Calculations on CoZn15Sn16Sb16As16 (space group P1) with r2SCAN+rVV10 yield a maximum on-site magnetic moment of 2.06 Bohr magnetons, a magnetisation μ0M of 0.00 T and an energy of the lowest non-ferromagnetic order relative to the ferromagnetic state of -11 meV per magnetic atom.
With DFT (PBEsol), we obtain for La₄Ir₆O₁₉ (space group I23) (remark: the magnetic order is undecided) a maximum on-site magnetic moment of 0.18 Bohr magnetons, a magnetisation μ0M of 0.02 T, a magnitude of the spin polarisation P at the Fermi energy of 10 % and an energy of the lowest non-ferromagnetic order relative to the ferromagnetic state of 0.0 meV per magnetic atom.